[r²SCAN+rVV10] bare monoclinic HfO2(001), surface Hf atom (bonded to 4 O, and to Cl of the adsorbate; 0.9 Å below the adsorbate-free surface's top heavy atom) beside intact adsorbed SiMe3Cl, coverage 0.95 per nm² (remark: the surface is metastable, as it has a lower form; at best metastable, as a reacted form is lower; a bond of the surface opens): shortest bond length Hf-O = 1.91 Å, longest bond length Hf-O = 2.07 Å, bond length Hf-Cl (to the adsorbate) = 2.62 Å